the reaction Al(CH3)2Cl* → Al(CH3)Cl* + CH3* on Al/Sc-terminated Al3Sc(111) precovered with 5.2 I per nm², 1.16 nm² cell by r2SCAN+rVV10//rev-vdW-DF2 (remark: the same calculation in rev-vdW-DF2 missed its lab check on clean surfaces' barriers; the layer rearranges into a higher form than its reference, and a lower one may exist) => reaction barrier measured from the adsorbed reactant 0.85 eV, ΔΔE_TS (covered − clean, each vs. gas phase) 0.99 eV
monoclinic ZrO2 [P21/c], Fe on Zr's site, charge -2, spin 2, about C1 symmetry, nucleus: O with 3 Zr at 2.11 to 2.21 Å and 1 Fe at 2.24 Å, 2.24 Å from the atom with the most spin, mean of 2 alike by PBEsol on HSE06 geometries => a_iso(¹⁷O) -7.80 MHz, ¹⁷O anisotropic hfi parameter (A∥ − a)/2 -1.47 MHz, ¹⁷O quadrupolar coupling constant CQ -0.86 MHz, N↑ − N↓ in the atom's Voronoi cell 0.038 electrons
Si:Mg (Fd-3m, 3.12 at.% substitutional, N_Mg = 1.5×10²¹ cm⁻³), periodic charge-neutral doping, pristine r2SCAN lattice constants by r2SCAN => mean Δa/a0 (free cell) 0.556 %, dopant lattice expansion coefficient β = (Δa/a)/N 3.59 Å^3
carbon [Fd-3m, #227], perfect 60° dislocation with an interstitial C at its core,, Burgers vector 1/2⟨110⟩, line along ⟨110⟩, glide plane (111), core structure: glide set, with a 5/7 ring and its core atoms paired along the line, one defect per 10.1 Å of line by r2SCAN (remark: not checked against measurements) => (+1/0) transition level above the bulk valence band maximum for the defect at the dislocation core 0.40 eV, (0/-1) transition level above the bulk valence band maximum for the defect at the dislocation core 2.55 eV, ε(+1/0) − E_VBM in the bulk 0.61 eV, ε(0/-1) − E_VBM in the bulk 3.69 eV
Si dangling bond (backed by two O and one Si) with added SH near the interface of SiO2 on Si0.75Ge0.25(110) strained to Si, at a depth of 1.4 Å in amorphous SiO2 from interface 1 by HSE06 (remark: one site in one model; the site was built around H, so may be tight; a lower structure may be missing; its depth differs with its charge; not checked against measurements) => free-radical SH binding energy (positive for binding), total charge 0 unchanged 2.97 eV, binding energy of SH (positive for bound) referenced to the free SH radical, EF at the valence-band maximum of Si0.75Ge0.25 2.62 eV, passivation energy relative to a free SH radical (positive for binding), mid-gap Fermi level in Si0.75Ge0.25 2.97 eV, SH removal energy to a free SH radical with EF at the Si0.75Ge0.25 conduction-band minimum 2.97 eV
TiO2(110) (rutile, chlorinated, terminal Cl: 2.6 nm⁻², bridging Cl: 2.6 nm⁻²), etch step *TiCl2 + *O + HF(g) + H2O(g) → *TiCl2-F + *O-H + H2O(g), where F is shared with Ti (HF splitting its H-F bond over TiCl2 and O, with H2O as the proton's relay), initial bond lengths of one Ti at the site: Ti–O 1.83, 1.84, 1.96, 2.01 Å and Ti–Cl 2.47, 2.50 Å, 1.15 nm² cell by rev-vdW-DF2//r2SCAN+rVV10 (remark: not checked against measurements; a barrierless path may exist; a higher saddle may lie on the way; includes the strain of a crowded layer; other bonds change too; sensitive to the slab's thickness; the barrier may be largely the molecule's release from another site; the product isn't quite the equation's; the saddle covers only a later part of the step; the saddle covers only part of the step) => reverse activation barrier relative to the adsorbed products 0.19 eV
Cu at the Co site of the Σ3 (112) symmetric tilt grain boundary about [1-10] in fluorite CoSi2, areal solute density 2.89 atoms/nm² by LAK + Landauer transport (remark: the same calculation in r2SCAN missed its lab check on pure metals' clean boundaries; the solute changed the boundary's structure; may not be converged) => additional specific resistance due to the solute -0.46 fΩ m², resistance-area product 1.35 fΩ m², mean probability of electron backscattering at the interface 52.1 %, Landauer–Büttiker conductance per unit area 0.3866 ×10¹⁵ S/m²
ordered Hf0.5Zr0.5O2 [Pc, #7], tungsten at the hafnium position neighboring gallium at the hafnium position (WHf–GaHf), polar orthorhombic phase, Hf and Zr in alternate (001) planes, charge -1, spin 1, about C1 symmetry, nucleus: Zr with 7 O at 2.08 to 2.29 Å, 3.38 Å from the atom with the most spin by DD-PBE0 on HSE06 geometries (remark: hardly checked against measurements for such a metal; the isotropic part is numerically unsure by about 3 MHz; the isotropic part lacks core polarization) => a_iso(⁹¹Zr) -6.41 MHz
(001)-oriented ferroelectric KNbO3 film (P4mm) sandwiched between short-circuited rhodium-terminated RhAl(001) electrodes, 16 cation planes, NbO2/KO terminated (bottom/top), CsCl-type RhAl electrodes strained to the film, abrupt monodomain model, P pointing toward the top interface, planes counted from the interface P points away from by r2SCAN+rVV10 (remark: not checked against measurements; the electrode is strained by up to 5.6%) => mean net Bader charge on the cations of cation layer 1 2.61 e, mean net Bader charge on the cations of cation layer 2 0.84 e, mean net Bader charge on the cations of cation layer 3 2.84 e, mean net Bader charge on the cations of cation layer 4 0.83 e, mean net Bader charge on the cations of cation layer 5 2.85 e, mean net Bader charge on the cations of cation layer 6 0.83 e
an intermediate of the gas-phase insertion AlCl3 + GeH2 → Al(GeH2Cl)Cl2, singlet, with both the old and the new bonds by r2SCAN-D4//ωB97X-D3(BJ) (remark: not checked against measurements) => H(298 K) − ΣH(free reactants, 298 K) -135.5 kJ/mol
bilayer of H-WSeTe (Te-W-Se from the bottom) on H-WSeTe (Se-W-Te from the bottom) in AbA BcB stacking, bottom-up stacking notation, uppercase anions by optB86b-vdW (remark: not checked against measurements) => electrostatic potential jump from the vacuum below to the vacuum above -29.9 mV, frequency of the shearing vibration between rigid layers 13.5 cm^-1, rigid-layer breathing mode frequency 22.5 cm^-1, K-point splitting of the top two valence bands 49 meV, difference in mean electrostatic potential at the atomic sites (upper layer minus lower) -26.7 mV
ordered inverse spinel zinc orthostannate [P4122, #91], tungsten at the tin position (WSn) by DD-RSH-CAM => r_min(W–O), charge state q = +2 1.81 Å, tungsten displacement from the lattice site in the +2 charge state 0.09 Å, r_min(W–O), charge state q = +1 1.83 Å, tungsten displacement from the lattice site in the +1 charge state 0.06 Å
Al(Me-amd)Cl2 on the Al/Ru-terminated RuAl(110) surface, Me-amd: N,N'-dimethylacetamidinate by detailed balance with unit sticking on r2SCAN+rVV10//rev-vdW-DF2 (remark: the same calculation in rev-vdW-DF2 missed its lab check on binding energies; the slab's lower magnetic state isn't used) => common logarithm of the desorption rate coefficient k_des in s⁻¹ at 200 °C -6.1, common logarithm of the desorption rate coefficient k_des in s⁻¹ at 300 °C -1.6, common logarithm of the desorption rate coefficient k_des in s⁻¹ at 400 °C 1.5
α-TeO2 [P41212], Pb on Te's site by r2SCAN (remark: this charge state isn't settled) => r_min(Pb–O), charge state q = -2 2.31 Å, lead displacement from the lattice site in the -2 charge state 0.40 Å
S-covered Rh(111) at a coverage of 16.1 S atoms/nm², starting from the clean surface, reaction H2S(g) → S(surface) + H2(g), 0.75 nm² supercell by r2SCAN+rVV10 (remark: this method missed its lab check; a rebuilt layer, which a real surface needn't reach; r2SCAN+rVV10's magnetism here may be an artefact) => mean reaction energy between zero coverage and this coverage -1.29 eV
W(110) bearing 0.5 ML O at threefold hollow sites in a (2×1) arrangement, band of the antisymmetric W-O stretch of O bonded to Si and three W (the higher in wavenumber of 2 such; one mode per cell) at the reacting site after the step SiMe3(NMe2) → SiMe3* + NMe2*, 1.1 nm² surface cell by PBEsol (remark: the product may have lower forms) => mean internuclear distance r of the bonds taking part in the stretch 2.133 Å
bare Al(111), reaction F* + H* → HF (ligand's removal by adsorbed hydrogen; following HF → F* + H*), 1.10 nm² cell by rev-vdW-DF2//r2SCAN+rVV10 (remark: not checked against measurements) => reaction energy to the separated products 1.21 eV, reaction energy, final state = products on the surface before desorption 1.06 eV, ΔE_des of the gaseous product 0.15 eV
Mo-O bond breaking by HF(aq) in MoO3 modeled as a MoO2(OH)-OMoO2OH cluster, 4 additional explicit water molecules, 1 M etchant, pathway in which the metal first binds the incoming group by ωB97M-V/SMD//B3LYP-D4 (remark: this method missed its lab check; the change with temperature is unreliable; the metal has fewer neighbors than in many solids, so may react far more easily than its film; the metal may hold too few waters; ωB97M-V's barriers on metals are below measured ones; forms with a further bridge, which can be much lower, were left out) => overall free-energy barrier ΔG‡ (80 °C, largest climb from the reactants or any earlier minimum) 56.0 kJ/mol, log10(k_Eyring/s⁻¹) per bond at 80 °C with 1 mol/L etchant 4.6
4H-silicon carbide [P63mc, #186], vanadium at the silicon position neighboring scandium at the silicon position, both defects at cubic (k) sites of the Si sublattice, net magnetic moment 1 μB when the charge is -1 and 2 μB when it is -2 by HISS + one-dimensional multiphonon theory with HSE06 coupling (remark: the pair isn't bound at some charges; such values missed their lab check badly, and real capture can be far faster) => electron capture cross section by direct multiphonon emission at 300 K for the defect in charge state -1 1.3e-18 cm²
periclase (magnesium oxide), chromium at the magnesium position (CrMg), charge +2, spin 1, about C2h symmetry, nucleus: Cr with 6 O at 1.92 to 1.99 Å, part of the defect and with the most spin by HSE06 => N↑ − N↓ in the atom's Voronoi cell 1.981 electrons, s-projected spin magnetization within the atom's PAW sphere 0.016 electrons, p-orbital spin population in the atom's PAW sphere 0.023 electrons, d contribution to the site's PAW-sphere spin magnetisation 1.960 electrons
rutile SnO2 [P42/mnm], In on Sn's site, charge 0, spin 1/2, about Cs symmetry, nucleus: Sn with 6 O at 2.04 to 2.07 Å, 4.74 Å from the atom with the most spin by r2SCAN on HSE06 geometries => N↑ − N↓ in the atom's Voronoi cell -0.001 electrons
corundum (alumina), gallium at the aluminum position neighboring gallium at the aluminum position (GaAl–GaAl), charge -1, spin 1/2, about C1 symmetry, nucleus: O with 2 Al at 1.80 to 1.89 Å and 1 Ga at 1.86 Å, 2.29 Å from the atom with the most spin by r2SCAN on HSE06 geometries (remark: this charge is never the stable one) => ¹⁷O quadrupolar coupling constant CQ -3.12 MHz, N↑ − N↓ in the atom's Voronoi cell 0.045 electrons
reaction Si2H6* → 2 SiH3* on Si-terminated PtSi(011) (axes b < a < c) precovered with 17.7 Pt per nm², supercell area of 1.58 nm² by RPBE//rev-vdW-DF2 (remark: only an estimate, as no saddle converged; a reactant or product has no intact minimum) => transition-state energy relative to the gas-phase reactant 0.76 eV
amorphous In-Zn mixed oxide with a molar In-to-Zn ratio of 1:5, O atom (bonded to 4 Zn; 2.66 Å from the defect) at an O vacancy (charge +2; the missing O was bonded to 4 Zn; nearest metals Zn at 1.9 Å, Zn at 2.0 Å, Zn at 2.1 Å, Zn at 2.9 Å and Zn at 3.3 Å) by HSE06 on r2SCAN geometries (remark: such values missed their lab check; a learned potential made the glass) => ¹⁷O NMR quadrupolar coupling parameter C_Q -1.88 MHz